DFT results

Y2O3 with an amorphous structure, one Ar atom; rev-vdW-DF2 on r²SCAN+rVV10 geometries (remark: not checked against measurements; a learned potential made the glass); energy of solution at the energetically preferred site (w.r.t. the free gas, negative means bound, median of 5 model cells) 1.20 eV
Y2Si2O7 with an amorphous structure, one Ne atom; PBE0-D3(BJ) on r²SCAN+rVV10 geometries (remark: not checked against measurements; a learned potential made the glass); energy of solution at the energetically preferred site (w.r.t. the free gas, negative means bound, median of 5 model cells) 0.12 eV
GeO2 with an amorphous structure, one Ar atom; r²SCAN on r²SCAN+rVV10 geometries (remark: not checked against measurements; a learned potential made the glass); energy of solution at the energetically preferred site (w.r.t. the free gas, negative means bound, median of 5 model cells) -0.06 eV
GeS2 with an amorphous structure, one CH4 molecule; rev-vdW-DF2 on r²SCAN+rVV10 geometries (remark: not checked against measurements; a learned potential made the glass); energy of solution at the energetically preferred site (w.r.t. the free gas, negative means bound, median of 5 model cells) -0.28 eV
amorphous Ga2O3, one Ne atom; rev-vdW-DF2 on r²SCAN+rVV10 geometries (remark: not checked against measurements; a learned potential made the glass); energy of solution at the energetically preferred site (w.r.t. the free gas, negative means bound, median of 5 model cells) 0.32 eV
glassy SiO_x at x = 1.75 (Si40O70 structural model), one HF molecule; rev-vdW-DF2 on r²SCAN+rVV10 geometries (remark: not checked against measurements; the glass is a bond-switching model); energy of solution at the energetically preferred site (w.r.t. the free gas, negative means bound, median of 5 model cells) -0.45 eV
TiSi2O6 with an amorphous structure, one Ar atom; PBE0-D3(BJ) on r²SCAN+rVV10 geometries (remark: not checked against measurements; a learned potential made the glass; in some cells counted from a lower form of the glass); energy of solution at the energetically preferred site (w.r.t. the free gas, negative means bound, median of 5 model cells) -0.23 eV